Simulation summary

formula & space group & system & observed & method & theoretical Eg [eV] \\
\hline
ordered Sc0.8Ga0.2N & C2/m, no. 12 & (110) surface, t_film = 11.9 Å & - & DFT (PBE) & 0.74 \\
ZrMoN2 & P-6m2, no. 187 & (11-20) surface, t_film = 8.8 Å & - & DFT (PBEsol) & 0.00 \\
ordered NaAuTe0.5Se0.5 & P4mm, no. 99 & - & - & DFT (r2SCAN) & 0.00 \\
ordered Hf0.5Ti0.5GeO4 & I-4, no. 82 & - & - & DFT (LDA) & 2.71 \\
Na4SnS4 & P-421c & (001) surface, 10.4 Å film & bulk Na4SnS4 (tetragonal, second modification): band gap = 3.25 eV & DFT (PBE) & 2.21 \\
ZrPtS2Se2 & Pm, no. 6 & 2D sheet, 2L & - & PBE0@PBE & 1.61 \\
ordered Sc0.5Al0.5N & C2/m, no. 12 & - & - & DFT (PBEsol) & 0.75 \\
Hf2CoCuGe2 & R3m, no. 160 & - & - & hybrid DFT (HSE06) & 1.01 \\